Calculated properties

formula, space group, system, theory, remark, result, observed
zinc cobalt aluminum sulfide Zn2Co3AlS8, P-43m, -, HSE06, -, calculated direct band gap 1.80 eV, -
Ni2IrO5, Pc, -, r²SCAN+U, -, net spin moment 0.2 Bohr magnetons per atom, -
MoCo intermetallic, P2_1/m, (1 0 2) surface plane, PBEsol, -, workfunction 4.9 eV, -
copper tantalum oxide Cu4TaO4, P1, -, r²SCAN, the magnetic order is undecided, net spin moment 0.0 Bohr magnetons per atom, -
ZrNi4Ag intermetallic, F-43m, "(1 0 0) surface plane, nonmagnetic calculation", r²SCAN, -, workfunction 4.6 eV, -
ZnBeMo2N4, P3m1, -, r²SCAN, -, ΔE_f -0.7 eV/atom, -
barium iron oxide BaFe6O10, Fm-3, -, r²SCAN+U, -, mass density 3.65 g/cm^3, -
potassium manganese oxide KMnO4, Pnna, -, r²SCAN, -, mass density 2.60 g/cm^3; E_hull (compound itself excluded from the hull) 41 meV/atom; cohesive energy of the solid 4.12 eV/atom, "KMnO4 (Pnma): density 2.7 g/cm³ (293 to 298 K), cohesive energy 2203.8 kJ/mol (298 K)"
Fe7CoAlSn, R3m, -, r²SCAN, -, rigidity modulus 55 GPa; Young's modulus E 146 GPa, -
chromium indium silicide Cr2InSi, P1, -, r²SCAN, -, net spin moment 0.0 Bohr magnetons per atom, -
Sr3MgAs6O18I2, R3, -, HSE06, -, calculated direct band gap 3.73 eV, -
Mg3Rh2H12, R3, -, r²SCAN, -, cell volume per atom 9 A^3/atom, -